At the r²SCAN+rVV10 level, C7H16B9N (space group Cc, no. 9) shows an electron density of states mass of 10 m_e, an effective density of conduction states at 300 K of 8e+20 per cm³, a distance to the next conduction band of 0.00 eV, a hole mass of 15 m_e, a hole density of states mass of 12 m_e and an effective density of valence states at 300 K of 1e+21 per cm³.

At the r²SCAN level, Ag2O (space group Ibam) shows a calculated least direct gap of 0.52 eV. When Ag2O (Pn-3m) is measured, the band gap is 1.46 eV.

According to r²SCAN+rVV10, La2As (space group I4/mmm) has a net magnetic moment of 0.25 μB per atom.

According to r²SCAN, ScCo4Al (space group F-43m) has a field gradient Vzz (Sc) of 0.00 ×10²¹ V/m², a field gradient Vzz (Co) of -3.63 ×10²¹ V/m², a field gradient's asymmetry (Co) of 0.00, a quadrupole coupling size (Co) of 36.9 MHz, a highest NQR line (Co) of 7.90 MHz and a field gradient Vzz (Al) of 0.00 ×10²¹ V/m².

According to r²SCAN, ScRuPdIn (space group F-43m, no. 216) has an interband ε2 (0.5 eV) of 63, an interband ε2 (0.75 eV) of 59, an interband ε2 (1 eV) of 44, an interband ε2 (1.25 eV) of 29, an interband ε2 (1.5 eV) of 21 and an interband ε2 (2 eV) of 14.

At the HSE level, K2NbH6 (space group P-62m) shows a sizes of the largest moments within atomic spheres (Nb) of 0.34 μB.

At the r²SCAN shifted to the HSE06 gap with spin–orbit coupling level, K2Pa2O5F2 (space group I4/mmm, no. 139) shows a refractive index at 589 nm (across c) of 1.79 and a refractive index at 589 nm (along c) of 1.71.

At the r²SCAN level, MgSO3 (space group R-3, no. 148) shows a distance to the next valence band of 0.00 eV.